crystal  symmetry  case  theory  remark  result  experimental value
Sr₃Mg₂Cd₂La  I4mm  -  PET-MAD-S 1.6 (machine-learned potential)  -  Hill shear modulus 14.73 GPa; Young's modulus (Voigt–Reuss–Hill average) 37.02 GPa; maximum phonon frequency at Γ (simulation cell) 185.5 1/cm; E_mix (ref. Sr₃Mg₄La and Sr₃Cd₄La, both P4/mmm) 8.776 meV atom⁻¹; Poisson's ratio (Hill) 0.256; speed of sound (longitudinal, polycrystalline) 3.274 km s⁻¹  -
ZrScAl₆  Fm-3m  -  MACE-MPA-0 (machine-learned potential)  -  aggregate shear-wave velocity V_S 4.149 km s⁻¹; θ_D from elastic constants 530.1 K  -
Bi5SbS3Te6  -  neutral S vacancy (site 1 of 3) in a sheet, 30-atom cell  DFT (PBEsol)  doubtful  ionization energy 4.72 eV  -
ZrTa₃C₄  Pmmm  hafnium substituting for zirconium (HfZr), 1 in 4  WC  doubtful: it includes the strain energy of another functional's geometry  substitutional energy -0.18 eV  -
GeBiSbTe₄  -  tin substituting for bismuth (SnBi) in a sheet, 1 in 4  DFT (PBEsol)  doubtful: the k-mesh, or the interpolation on it, may be too coarse  E_vac − E_F 4.85 eV  -
Pd₄AuAl  C2/m  -  DFT-LDA  -  density of states within about 0.4 eV of the Fermi energy 0.563 states/eV per atom  -
Nb₂CuCS₂  P3m1  (11-20) surface plane, 8.3 Å film  SevenNet-0 (machine-learned potential)  -  E_surf 0.95 J/m^2  -
vysotskite (PdS)  P42/m  -  hybrid DFT (HSE06)  -  calculated largest energy gap near the Fermi level 0.856 eV; calculated E_gap (HOMO-LUMO) 0.856 eV  band gap 1.6 eV (approximate, n-type)
TiSn3SAsSe6  Pm  middle pair  rVV10  -  minimum As–As separation 3.795 angstrom  -
ordered CaZn₂In₀.₅Ga₁.₅  P-4m2  magnesium substituting for indium (MgIn), 1 in 4  hybrid DFT (HSE06)  -  density of states within about 0.4 eV of the Fermi energy 0.303 states/eV per atom  -
V₆Mo  R-3  (11-20) surface plane, 11.1 Å film  hybrid DFT (HSE06)  -  calculated band gap 0.00 eV  -
Ru8SiGe7  R3  -  optB86b-vdW  doubtful: it includes the strain energy of another functional's geometry  E_mix (ref. RuSi and RuGe, both P213) 5.960 meV atom⁻¹  -